DFT results

crystal; theory; remark; adsorption energy from the free atom (negative if bound) [eV]
single Mo adatom on the Al(111) surface alloy with 25 at.% Zn in the outermost layer; DFT-PBEsol; "the same calculation in r2SCAN+rVV10 missed its lab check on metal adatoms; the adatom is metastable, as it's lower once it enters or rearranges the surface; the adatom is partly embedded, or the surface buckles under it; functionals disagree on its spin; the added element's arrangement is assumed"; -4.160
Ge/InP(110) (single adatom, bare surface); rev-vdW-DF2; not checked against measurements; -2.686
single Al adatom on the Ir(100) surface; RPBE; the same calculation in r2SCAN+rVV10 missed its lab check on metal adatoms; -5.026
isolated H adatom on single-layer WS₂; HSE06+D3(BJ)//r²SCAN+rVV10; not checked against measurements; -0.407
a single Ag adatom on bare GaAs(110); DFT-PBEsol; the same calculation in r2SCAN+rVV10 missed its lab check on metal adatoms; -1.883
single Al adatom on the Ru(101̄0) surface; RPBE; "the same calculation in r2SCAN+rVV10 missed its lab check on metal adatoms; the program warned about an electronic state; the slab's magnetism may be an artefact"; -4.216
single Ti adatom on 1.5%-biaxially-tensile-strained monolayer WSe₂; HSE06+D3(BJ)//r²SCAN+rVV10; the same calculation in r2SCAN+rVV10 missed its lab check on metal adatoms; -1.615
single Nb adatom on the Ni(100) surface; r²SCAN+rVV10; this method missed its lab check on metal adatoms; -5.972
a single Ag adatom on bare MgO(100); rev-vdW-DF2; the same calculation in r2SCAN+rVV10 missed its lab check on metal adatoms; -0.570
single Au adatom on the Os(0001) surface; DFT-PBEsol; the same calculation in r2SCAN+rVV10 missed its lab check on metal adatoms; -3.721
isolated Os atom adsorbed on diamond(111) capped by a full monolayer of H, one per top C atom; DFT-PBEsol; "the same calculation in r2SCAN+rVV10 missed its lab check on metal adatoms; the adatom is metastable, as it's lower once it enters or rearranges the surface; it has partly or wholly broken a bond of the surface"; -1.985
a single Ti adatom on Cu(111) under 3% of biaxial compression; RPBE; the same calculation in r2SCAN+rVV10 missed its lab check on metal adatoms; -2.886
isolated Ir atom adsorbed on the basal plane of single-layer 1T-ZrS₂; DFT-PBEsol; the same calculation in r2SCAN+rVV10 missed its lab check on metal adatoms; -6.555
a single Ti adatom on bare NiSi(010), in the setting Pnma, whose b is the shortest axis; r²SCAN+rVV10; "this method missed its lab check on metal adatoms; the adatom is metastable, as it's lower once it enters or rearranges the surface; probably depends on the cell's size; the thin slab distorts; the surface is metastable, as it has a lower form"; -5.518
a single Ir adatom on Pd(100); DFT-PBEsol; the same calculation in r2SCAN+rVV10 missed its lab check on metal adatoms; -6.009
a single Zn adatom on Hf(0001); r²SCAN+rVV10; "this method missed its lab check on metal adatoms; the slab's magnetism may be an artefact"; -2.028
single Mg adatom on the Rh(111) surface; RPBE; the same calculation in r2SCAN+rVV10 missed its lab check on metal adatoms; -2.074
single adsorbed Pt atom on Pt(111) with N coadsorbed at 0.25 ML; DFT-PBEsol; "the same calculation in r2SCAN+rVV10 missed its lab check on metal adatoms; the added element's arrangement is assumed"; -4.325
a single Pd adatom on Si(100)-(2×1), with one H on each dimer atom; DFT-PBEsol; "the same calculation in r2SCAN+rVV10 missed its lab check on metal adatoms; the adatom is metastable, as it's lower once it enters or rearranges the surface"; -3.784
single Au adatom on the Nb(110) surface; DFT-PBEsol; the same calculation in r2SCAN+rVV10 missed its lab check on metal adatoms; -4.323
a single W adatom on Mg(0001); RPBE; "the same calculation in r2SCAN+rVV10 missed its lab check on metal adatoms; the adatom is metastable, as it's lower once it enters or rearranges the surface"; -2.169
Hf/GaN(101̄0) (single adatom, bare surface); r²SCAN+rVV10; "this method missed its lab check on metal adatoms; a lower site may have been missed; the adatom is metastable, as it's lower once it enters or rearranges the surface"; -5.800